Formula & Symmetry & Case & Theory & ΔE_sub [eV] \\
\hline
orthorhombic As3GePd4Sr2 & C222 & La_{Sr}, 1-in-6 replacement & PET-OMat-S (machine-learned potential) & -0.92 \\